Si(100)(2×1) with two Cl atoms per dimer (one on each Si), etch step (*Si)2SiCl2 + H2O(g) → (*Si)SiCl2(OH) + *SiH (H2O breaking the Si-Si back bond; once the site has reacted with 1 Cl2), in-plane cell area of 1.18 nm²; r²SCAN+rVV10 (remark: not checked against measurements; includes the strain of a crowded layer); binding energy of the reactant to the surface (negative if bound): -0.18 eV; energy of reaction (infinitely separated reactants to product): -1.63 eV
α-quartz SiO2(0001) with a geminal silanol density of 9.7 nm⁻², etch step (*O)2SiCl2 + Cl2(g) → (*O)SiCl3 + *OCl (Cl2 breaking the Si-O back bond), in-plane cell area of 1.44 nm²; RPBE//r²SCAN+rVV10 (remark: not checked against measurements); binding energy of the reactant to the surface (negative if bound): 0.17 eV; energy of reaction (infinitely separated reactants to product): 2.84 eV